We ran PBEsol on InSn [Cmme, orthorhombic] (at 1 GPa) and found that its DOS within ~0.2 eV of EF is 0.469 states/eV per atom and its ⟨vF⟩ is 10.33 10⁵ m/s. When MoW₃ [P2/m, monoclinic] (-0.75% uniaxial strain along [100]) is calculated with TPSS, the DOS within ~0.2 eV of EF is 0.482 states/eV per atom. When HfCo2 [Fd-3m] is calculated with PBE, the DOS within ~0.2 eV of EF is 1.317 states/eV per atom, the degree of spin polarisation around EF is -3.54 % and the max. atomic spin moment ms is 0.322 μB. We ran rev-vdW-DF2 on CSi [Pmm2, orthorhombic] and found that its DOS within ~0.2 eV of EF is 0.169 states/eV per atom. When Al₂Rh [P4/mmm, tetragonal] (+6.75% shear strain between [100] and [001]) is calculated with RPBE, the DOS within ~0.2 eV of EF is 0.429 states/eV per atom, the ⟨vF⟩ is 6.954 10⁵ m/s, the ΔE vs. the undeformed cell is 13.16 meV atom⁻¹ and the σ_shear is 3.649 GPa. When Pd4GeSi3 [Pm] is calculated with RPBE, the DOS within ~0.2 eV of EF is 0.254 states/eV per atom. When Ag₂CuSn [Pmn2₁, orthorhombic] (+1.6% biaxial strain in the (100) plane) is calculated with LDA, the DOS within ~0.2 eV of EF is 0.277 states/eV per atom. We ran PBE on MoN₂V [P-6m2, hexagonal] (-1% biaxial strain in the (0001) plane) and found that its DOS within ~0.2 eV of EF is 0.529 states/eV per atom, its ΔE vs. the undeformed cell is 4.182 meV atom⁻¹ and its average in-plane stress (tensile positive) is -6.934 GPa. We ran AM05 on CaCu5-type Pt₅Sr and found that its DOS within ~0.2 eV of EF is 0.588 states/eV per atom. We ran PBE on PdRuZn₂ [Pmm2, orthorhombic] (+1% biaxial strain in the (010) plane) and found that its DOS within ~0.2 eV of EF is 0.732 states/eV per atom and its ⟨vF⟩ is 3.543 10⁵ m/s. When MnPt₄ [I4/mmm, tetragonal] is calculated with LDA, the DOS within ~0.2 eV of EF is 1.310 states/eV per atom, the degree of spin polarisation around EF is 25.87 % and the max. atomic spin moment ms is 3.453 μB. We ran LDA on Mo₃N₄Ti [P-3m1, trigonal] (+2% biaxial strain in the (0001) plane) and found that its DOS within ~0.2 eV of EF is 0.426 states/eV per atom, its ΔE vs. the undeformed cell is 15.87 meV atom⁻¹ and its average in-plane stress (tensile positive) is 13.34 GPa. We ran PBEsol on β-LiAl [Fd-3m] (+0.75% biaxial strain in the (001) plane) and found that its DOS within ~0.2 eV of EF is 0.182 states/eV per atom, its ⟨vF⟩ is 5.450 10⁵ m/s, its ΔE vs. the undeformed cell is 0.258 meV atom⁻¹ and its average in-plane stress (tensile positive) is 0.478 GPa. We ran PBE on Ge₂TaTi [P4/mmm, tetragonal] and found that its DOS within ~0.2 eV of EF is 0.810 states/eV per atom, its ⟨vF⟩ is 3.954 10⁵ m/s, its Drude plasma energy ħω_p averaged over directions is 6.028 eV, its ħω_p,ab is 6.374 eV, its unscreened plasma frequency along c is 5.267 eV and its directionally averaged resistivity–mean free path product is 7.838 10⁻¹⁶ Ω m². When Ti₃W₄ [Fmmm, orthorhombic] (+0.8% uniaxial strain along [001]) is calculated with PBEsol, the DOS within ~0.2 eV of EF is 1.212 states/eV per atom. We ran PBEsol on CaNiH3 [Pm-3m] and found that its DOS within ~0.2 eV of EF is 0.172 states/eV per atom.